{"formula": "orthorhombic BiIn2IrO8", "sg": "Cmmm, orthorhombic", "xc": "r2SCAN", "u_rms(Ir) along a at 298 K [Å]": 0.054, "root-mean-square displacement of iridium atoms along b at 298 K [Å]": 0.054, "√⟨u_c²⟩ of Ir at 298 K [Å]": 0.046, "u_rms(O) along a at 298 K [Å]": 0.085, "root-mean-square displacement of oxygen atoms along b at 298 K [Å]": 0.100, "√⟨u_c²⟩ of O at 298 K [Å]": 0.068}
{"formula": "wurtzite-derived Mg2SbN3", "sg": "Cmc21", "xc": "r2SCAN", "u_rms(Mg) along a at 298 K [Å]": 0.073, "root-mean-square displacement of magnesium atoms along b at 298 K [Å]": 0.073, "√⟨u_c²⟩ of Mg at 298 K [Å]": 0.080, "u_rms(Sb) along a at 298 K [Å]": 0.060, "root-mean-square displacement of antimony atoms along b at 298 K [Å]": 0.061, "√⟨u_c²⟩ of Sb at 298 K [Å]": 0.061}
{"formula": "tetragonal ordered Mg0.5Cd0.5GeAs2", "sg": "I-4, tetragonal", "xc": "r2SCAN+rVV10", "√⟨u_c²⟩ of Mg at 298 K [Å]": 0.128, "298 K rms displacement ⟨u_⊥c²⟩^(1/2) of magnesium atoms [Å]": 0.117, "√⟨u_c²⟩ of Cd at 298 K [Å]": 0.133, "298 K rms displacement ⟨u_⊥c²⟩^(1/2) of cadmium atoms [Å]": 0.124, "√⟨u_c²⟩ of Ge at 298 K [Å]": 0.094, "298 K rms displacement ⟨u_⊥c²⟩^(1/2) of germanium atoms [Å]": 0.098}
{"formula": "monoclinic Cs2LuF5", "sg": "C2/m, monoclinic", "xc": "r2SCAN", "u_rms(Cs) along a at 298 K [Å]": 0.131, "root-mean-square displacement of cesium atoms along b at 298 K [Å]": 0.141, "√⟨u_c²⟩ of Cs at 298 K [Å]": 0.140, "u_rms(Lu) along a at 298 K [Å]": 0.108, "root-mean-square displacement of lutetium atoms along b at 298 K [Å]": 0.099, "√⟨u_c²⟩ of Lu at 298 K [Å]": 0.101}
{"formula": "monoclinic K2Pt(NO2)4Br2 (potassium dibromotetranitroplatinate(IV))", "sg": "P2_1/c, monoclinic", "xc": "r2SCAN", "u_rms(O) along a at 298 K [Å]": 0.172, "root-mean-square displacement of oxygen atoms along b at 298 K [Å]": 0.182, "√⟨u_c²⟩ of O at 298 K [Å]": 0.181}
{"formula": "tetragonal YZn12", "sg": "I4/mmm, tetragonal", "xc": "r2SCAN", "√⟨u_c²⟩ of Y at 298 K [Å]": 0.080, "298 K rms displacement ⟨u_⊥c²⟩^(1/2) of yttrium atoms [Å]": 0.072, "√⟨u_c²⟩ of Zn at 298 K [Å]": 0.116, "298 K rms displacement ⟨u_⊥c²⟩^(1/2) of zinc atoms [Å]": 0.096}
{"formula": "Pb2Cu3O2(NO3)2(SeO3)2", "sg": "Cmc21", "xc": "r2SCAN+rVV10", "u_rms(N) along a at 298 K [Å]": 0.143, "root-mean-square displacement of nitrogen atoms along b at 298 K [Å]": 0.128, "√⟨u_c²⟩ of N at 298 K [Å]": 0.130, "u_rms(Se) along a at 298 K [Å]": 0.110, "root-mean-square displacement of selenium atoms along b at 298 K [Å]": 0.095, "√⟨u_c²⟩ of Se at 298 K [Å]": 0.090}
{"formula": "Ti2Ni2GeSb", "sg": "I-42d", "xc": "r2SCAN", "√⟨u_c²⟩ of Ti at 298 K [Å]": 0.069, "298 K rms displacement ⟨u_⊥c²⟩^(1/2) of titanium atoms [Å]": 0.071, "√⟨u_c²⟩ of Ni at 298 K [Å]": 0.070, "298 K rms displacement ⟨u_⊥c²⟩^(1/2) of nickel atoms [Å]": 0.071, "√⟨u_c²⟩ of Ge at 298 K [Å]": 0.067, "298 K rms displacement ⟨u_⊥c²⟩^(1/2) of germanium atoms [Å]": 0.070}